Simulation summary

Q: What does PBE0-D3(BJ) give for the gas-phase reaction SiH3(OH) → SiH2 + H2O (remark: not checked against measurements)?
A: The reaction enthalpy at 298 K is 311.8 kJ/mol and the reaction entropy at a temperature of 298 K and a pressure of 1 bar is 138 J/(mol K).

Q: What does CCSD(T)//PBE0-D3(BJ) give for the gas-phase reaction RuI3 + H2 → RuHI2 + HI (remark: not checked against measurements; the program warned about an electronic state)?
A: The reaction enthalpy at 298 K is 48.3 kJ/mol.

Task: estimate the ωB97M-V//PBE0-D3(BJ) result for the gas-phase reaction Ta(NEt2)5 + H2S → Ta(NEt2)4(SH) + HNEt2 (remark: not checked against measurements).
Answer: reaction enthalpy at 298 K -45.0 kJ/mol, Gibbs free energy change of the reaction at 298 K and 1 bar -61 kJ/mol, Gibbs free energy change of the reaction at 500 K and 1 bar -71 kJ/mol and Gibbs free energy change of the reaction at 700 K and 1 bar -81 kJ/mol

Task: estimate the PW6B95-D3(BJ)//ωB97X-D3(BJ) result for the exchange reaction SiH2Cl2(g) + AlH3(g) → SiH3Cl(g) + AlH2Cl(g) (remark: not checked against measurements).
Answer: enthalpy of reaction at 298 K -69.7 kJ/mol

Q: What does ωB97M-V//ωB97X-D3(BJ) give for the gas-phase insertion MoO2Br2 + SiH2 → MoO2(SiH2Br)Br (remark: this method missed its lab check on transition metals' reaction enthalpies; a species has a lower, rearranged form)?
A: The enthalpy of reaction at 298 K is -196.3 kJ/mol, the Gibbs free energy change for the reaction at 100 °C and 1 bar is -142.5 kJ/mol, the Gibbs free energy change for the reaction at 200 °C and 1 bar is -127.1 kJ/mol, the Gibbs free energy change for the reaction at 300 °C and 1 bar is -111.8 kJ/mol and the Gibbs free energy change for the reaction at 400 °C and 1 bar is -96.5 kJ/mol.

Q: What does PBE0-D3(BJ) give for the gas-phase reaction H2 → 2 H (remark: not checked against measurements)?
A: The reaction enthalpy at 298 K is 414.9 kJ/mol and the entropy change on reaction at a temperature of 298 K and a pressure of 1 bar is 99 J/(mol K).

Task: estimate the ωB97M-V//PBE0-D3(BJ) in PySCF result for the gas-phase reaction InH2(OMe) → InH3 + HCHO (remark: not checked against measurements).
Answer: reaction enthalpy at 298 K 117.9 kJ/mol

Task: estimate the ωB97M(2)//PBE0-D3(BJ) result for the gas-phase reaction AsH2Ph → AsH + C6H6 (remark: not checked against measurements).
Answer: reaction enthalpy at 298 K 130.6 kJ/mol